Simulation summary

When rhombohedral KRbHF (R3m) is calculated with r²SCAN, the conduction-band density-of-states effective mass is 0.55 m₀, the effective density of states in the conduction band at 300 K is 1e+19 cm⁻³, the E_CB2 − E_CB1 is 2.60 eV, the hole eff. mass is 5.5 m₀, the valence-band density-of-states effective mass is 13 m₀ and the effective density of states in the valence band at 300 K is 1.2e+21 cm⁻³.
When tetragonal USrO2N (I4/mcm) is calculated with r²SCAN, the conduction-band density-of-states effective mass is 3.4 m₀, the effective density of states in the conduction band at 300 K is 1.6e+20 cm⁻³, the CB1–CB2 separation within the CBM spin channel is 0.00 eV and the VB1–VB2 splitting in the spin channel of the VBM is 0.71 eV.
We ran r²SCAN+rVV10 on C14H18N3OP (Cmc21) and found that its conduction-band density-of-states effective mass is 1.4 m₀, its effective density of states in the conduction band at 300 K is 4e+19 cm⁻³, its E_CB2 − E_CB1 is 0.18 eV, its hole eff. mass is 11 m₀, its valence-band density-of-states effective mass is 13 m₀ and its effective density of states in the valence band at 300 K is 1.1e+21 cm⁻³.
We ran r²SCAN+rVV10 on C10H8Cl2N2O2 (Cc) and found that its conduction-band density-of-states effective mass is 3.1 m₀, its effective density of states in the conduction band at 300 K is 1.4e+20 cm⁻³, its E_CB2 − E_CB1 is 0.10 eV, its hole eff. mass is 19 m₀, its valence-band density-of-states effective mass is 13 m₀ and its effective density of states in the valence band at 300 K is 1.2e+21 cm⁻³.
When ilmenite-type TiNiO3 is calculated with r²SCAN+U, the conduction-band density-of-states effective mass is 13 m₀, the effective density of states in the conduction band at 300 K is 1.1e+21 cm⁻³, the CB1–CB2 separation within the CBM spin channel is 0.01 eV, the hole eff. mass is 9.7 m₀, the valence-band density-of-states effective mass is 15 m₀ and the effective density of states in the valence band at 300 K is 1.5e+21 cm⁻³.
We ran r²SCAN+U on FeOF (P41212) and found that its conduction-band density-of-states effective mass is 8.9 m₀, its effective density of states in the conduction band at 300 K is 6.7e+20 cm⁻³, its CB1–CB2 separation within the CBM spin channel is 0.02 eV, its hole eff. mass is 2.9 m₀, its valence-band density-of-states effective mass is 7.9 m₀ and its effective density of states in the valence band at 300 K is 5.6e+20 cm⁻³.
When trigonal Ce2Cs2SeS3 (P3m1) is calculated with r²SCAN+rVV10, the conduction-band density-of-states effective mass is 1.9 m₀, the effective density of states in the conduction band at 300 K is 6.3e+19 cm⁻³, the CB1–CB2 separation within the CBM spin channel is 0.06 eV, the exchange splitting between the conduction band minima of the two spin channels is 0.01 eV, the hole eff. mass is 39 m₀ and the valence-band density-of-states effective mass is 16 m₀.
When hexagonal CuSm3GeS7 (P6_3) is calculated with r²SCAN, the conduction-band density-of-states effective mass is 1.2 m₀, the effective density of states in the conduction band at 300 K is 3.3e+19 cm⁻³, the E_CB2 − E_CB1 is 0.37 eV, the hole eff. mass is 1.4 m₀, the valence-band density-of-states effective mass is 2.4 m₀ and the effective density of states in the valence band at 300 K is 9.1e+19 cm⁻³.
We ran r²SCAN on triclinic SrSeO3 (P1) and found that its conduction-band density-of-states effective mass is 3.9 m₀, its effective density of states in the conduction band at 300 K is 2e+20 cm⁻³, its E_CB2 − E_CB1 is 0.07 eV, its valence-band density-of-states effective mass is 16 m₀, its effective density of states in the valence band at 300 K is 1.7e+21 cm⁻³ and its valence-band separation E_v1 − E_v2 is 0.12 eV.
When (NH4)2Nd2(CO3)(C2O4)3·2H2O (P-1) is calculated with r²SCAN+rVV10, the conduction-band density-of-states effective mass is 7.0 m₀, the effective density of states in the conduction band at 300 K is 4.6e+20 cm⁻³, the E_CB2 − E_CB1 is 0.02 eV, the hole eff. mass is 3.9 m₀, the valence-band density-of-states effective mass is 6.7 m₀ and the effective density of states in the valence band at 300 K is 4.3e+20 cm⁻³.
When C12H15NO (P21) is calculated with r²SCAN+rVV10, the conduction-band density-of-states effective mass is 14 m₀, the effective density of states in the conduction band at 300 K is 1.3e+21 cm⁻³, the E_CB2 − E_CB1 is 0.04 eV, the hole eff. mass is 6.4 m₀, the valence-band density-of-states effective mass is 10 m₀ and the effective density of states in the valence band at 300 K is 8.1e+20 cm⁻³.
When Na2AlCrF8 (Cmmm) is calculated with r²SCAN+U, the conduction-band density-of-states effective mass is 11 m₀, the effective density of states in the conduction band at 300 K is 8.9e+20 cm⁻³, the CB1–CB2 separation within the CBM spin channel is 0.78 eV, the exchange splitting between the conduction band minima of the two spin channels is 1.12 eV, the valence-band density-of-states effective mass is 23 m₀ and the effective density of states in the valence band at 300 K is 2.8e+21 cm⁻³.
When orthorhombic Mo3In2O12 is calculated with r²SCAN, the conduction-band density-of-states effective mass is 8.4 m₀, the effective density of states in the conduction band at 300 K is 6.1e+20 cm⁻³, the E_CB2 − E_CB1 is 0.00 eV, the hole eff. mass is 10 m₀, the valence-band density-of-states effective mass is 6.6 m₀ and the effective density of states in the valence band at 300 K is 4.3e+20 cm⁻³.
We ran r²SCAN+U on monoclinic FeLi2F4 (P2_1/c) and found that its conduction-band density-of-states effective mass is 19 m₀, its effective density of states in the conduction band at 300 K is 2e+21 cm⁻³, its CB1–CB2 separation within the CBM spin channel is 0.13 eV, its valence-band density-of-states effective mass is 28 m₀, its effective density of states in the valence band at 300 K is 3.7e+21 cm⁻³ and its VB1–VB2 splitting in the spin channel of the VBM is 1.79 eV.
We ran r²SCAN on CuCd(SeO3)2 (P21/c) and found that its conduction-band density-of-states effective mass is 18 m₀, its effective density of states in the conduction band at 300 K is 1.9e+21 cm⁻³, its CB1–CB2 separation within the CBM spin channel is 0.00 eV, its hole eff. mass is 10 m₀, its valence-band density-of-states effective mass is 5.6 m₀ and its effective density of states in the valence band at 300 K is 3.4e+20 cm⁻³.
When monoclinic HfSrSi2O7 (C2) is calculated with r²SCAN, the conduction-band density-of-states effective mass is 0.54 m₀, the effective density of states in the conduction band at 300 K is 9.8e+18 cm⁻³, the E_CB2 − E_CB1 is 0.27 eV, the hole eff. mass is 3.8 m₀, the valence-band density-of-states effective mass is 4.4 m₀ and the effective density of states in the valence band at 300 K is 2.3e+20 cm⁻³.
We ran r²SCAN on orthorhombic Li2Si3O7 (Pbcm) and found that its conduction-band density-of-states effective mass is 0.55 m₀, its effective density of states in the conduction band at 300 K is 1e+19 cm⁻³, its E_CB2 − E_CB1 is 0.16 eV, its hole eff. mass is 6.6 m₀, its valence-band density-of-states effective mass is 15 m₀ and its effective density of states in the valence band at 300 K is 1.4e+21 cm⁻³.
We ran r²SCAN+rVV10 on C14H20CoN8O8 (P-1) and found that its conduction-band density-of-states effective mass is 12 m₀, its effective density of states in the conduction band at 300 K is 1.1e+21 cm⁻³, its CB1–CB2 separation within the CBM spin channel is 0.09 eV, its exchange splitting between the conduction band minima of the two spin channels is 0.01 eV, its valence-band density-of-states effective mass is 15 m₀ and its effective density of states in the valence band at 300 K is 1.5e+21 cm⁻³.
When cubic CsBC3ClF9 (P2_13) is calculated with r²SCAN, the conduction-band density-of-states effective mass is 5.4 m₀, the effective density of states in the conduction band at 300 K is 3.1e+20 cm⁻³, the E_CB2 − E_CB1 is 0.00 eV and the valence-band separation E_v1 − E_v2 is 0.00 eV.
We ran r²SCAN on rhombohedral SnIn2ZnF6 (R-3) and found that its conduction-band density-of-states effective mass is 1.9 m₀, its effective density of states in the conduction band at 300 K is 6.6e+19 cm⁻³, its E_CB2 − E_CB1 is 0.93 eV, its hole eff. mass is 1.4 m₀, its valence-band density-of-states effective mass is 7.2 m₀ and its effective density of states in the valence band at 300 K is 4.9e+20 cm⁻³.
We ran r²SCAN+U on rhombohedral KFeSe2O8 (R-3) and found that its conduction-band density-of-states effective mass is 14 m₀, its effective density of states in the conduction band at 300 K is 1.3e+21 cm⁻³, its CB1–CB2 separation within the CBM spin channel is 0.00 eV, its hole eff. mass is 6.7 m₀, its valence-band density-of-states effective mass is 8.8 m₀ and its effective density of states in the valence band at 300 K is 6.5e+20 cm⁻³.
When triclinic C17H20N2O (P1) is calculated with r²SCAN+rVV10, the conduction-band density-of-states effective mass is 8.9 m₀, the effective density of states in the conduction band at 300 K is 6.6e+20 cm⁻³, the E_CB2 − E_CB1 is 0.03 eV, the hole eff. mass is 16 m₀, the valence-band density-of-states effective mass is 10 m₀ and the effective density of states in the valence band at 300 K is 8.3e+20 cm⁻³.
When orthorhombic PSI (P2_12_12_1) is calculated with r²SCAN+rVV10, the conduction-band density-of-states effective mass is 4.9 m₀, the effective density of states in the conduction band at 300 K is 2.8e+20 cm⁻³, the E_CB2 − E_CB1 is 0.00 eV, the hole eff. mass is 1.6 m₀, the valence-band density-of-states effective mass is 3.1 m₀ and the effective density of states in the valence band at 300 K is 1.4e+20 cm⁻³.
We ran r²SCAN on monoclinic RbC2O2 (C2/m) and found that its conduction-band density-of-states effective mass is 6.2 m₀, its effective density of states in the conduction band at 300 K is 3.8e+20 cm⁻³, its E_CB2 − E_CB1 is 0.01 eV, its hole eff. mass is 4.7 m₀, its valence-band density-of-states effective mass is 11 m₀ and its effective density of states in the valence band at 300 K is 8.6e+20 cm⁻³.
We ran r²SCAN+U on rhombohedral VKFr2F6 (R-3m) and found that its conduction-band density-of-states effective mass is 21 m₀, its effective density of states in the conduction band at 300 K is 2.4e+21 cm⁻³, its CB1–CB2 separation within the CBM spin channel is 2.11 eV, its exchange splitting between the conduction band minima of the two spin channels is 1.23 eV, its valence-band density-of-states effective mass is 30 m₀ and its effective density of states in the valence band at 300 K is 4.1e+21 cm⁻³.
When Ca2MgBi2 (Cmc21) is calculated with r²SCAN+rVV10, the conduction-band density-of-states effective mass is 0.45 m₀, the effective density of states in the conduction band at 300 K is 7.6e+18 cm⁻³, the E_CB2 − E_CB1 is 0.98 eV, the hole eff. mass is 0.26 m₀, the valence-band density-of-states effective mass is 0.36 m₀ and the effective density of states in the valence band at 300 K is 5.3e+18 cm⁻³.
When monoclinic MgNaKO2 (C2/c) is calculated with r²SCAN, the conduction-band density-of-states effective mass is 0.40 m₀, the effective density of states in the conduction band at 300 K is 6.4e+18 cm⁻³, the E_CB2 − E_CB1 is 2.35 eV, the hole eff. mass is 6.1 m₀, the valence-band density-of-states effective mass is 7.1 m₀ and the effective density of states in the valence band at 300 K is 4.8e+20 cm⁻³.
When RbSmTe2 (R-3m) is calculated with r²SCAN+rVV10, the conduction-band density-of-states effective mass is 1.3 m₀, the effective density of states in the conduction band at 300 K is 3.8e+19 cm⁻³, the E_CB2 − E_CB1 is 1.99 eV, the hole eff. mass is 0.53 m₀, the valence-band density-of-states effective mass is 1.1 m₀ and the effective density of states in the valence band at 300 K is 2.7e+19 cm⁻³.
When triclinic C12H16N2O2S (P-1) is calculated with r²SCAN+rVV10, the conduction-band density-of-states effective mass is 4.4 m₀, the effective density of states in the conduction band at 300 K is 2.3e+20 cm⁻³, the E_CB2 − E_CB1 is 0.08 eV, the hole eff. mass is 3.4 m₀, the valence-band density-of-states effective mass is 6.0 m₀ and the effective density of states in the valence band at 300 K is 3.7e+20 cm⁻³.
When C12H11IN2O (P-1) is calculated with r²SCAN+rVV10, the conduction-band density-of-states effective mass is 6.8 m₀, the effective density of states in the conduction band at 300 K is 4.4e+20 cm⁻³, the E_CB2 − E_CB1 is 0.09 eV, the hole eff. mass is 6.1 m₀, the valence-band density-of-states effective mass is 5.0 m₀ and the effective density of states in the valence band at 300 K is 2.8e+20 cm⁻³.
When tetragonal CdThAs2O8 (I-4m2) is calculated with r²SCAN, the conduction-band density-of-states effective mass is 0.41 m₀, the effective density of states in the conduction band at 300 K is 6.6e+18 cm⁻³, the E_CB2 − E_CB1 is 2.06 eV, the hole eff. mass is 3.5 m₀, the valence-band density-of-states effective mass is 11 m₀ and the effective density of states in the valence band at 300 K is 8.9e+20 cm⁻³.
We ran r²SCAN+rVV10 on C20H14Te2 (C2/c) and found that its conduction-band density-of-states effective mass is 10 m₀, its effective density of states in the conduction band at 300 K is 8.5e+20 cm⁻³, its E_CB2 − E_CB1 is 0.00 eV, its hole eff. mass is 5.5 m₀, its valence-band density-of-states effective mass is 7.2 m₀ and its effective density of states in the valence band at 300 K is 4.9e+20 cm⁻³.